{"compound": "HoIr", "space_group": "Pm-3m, #221", "method": "DFT-LDA", "remark": "4f moments left out", "Ir spin moment [Bohr magnetons]": 0.00}
{"compound": "BaIrO3", "space_group": "Pm-3m, #221", "method": "SCAN", "Ir spin moment [Bohr magnetons]": 0.29}
{"compound": "post-perovskite CaIrO3", "method": "vdW-DF3-opt2", "Ir spin moment [Bohr magnetons]": 0.27}
{"compound": "Na2IrO3", "space_group": "C2/m", "method": "MS2", "Ir spin moment [Bohr magnetons]": 0.46, "experiment": "ordered moment 0.22 μB (for Ir, zigzag order, neutron diffraction)"}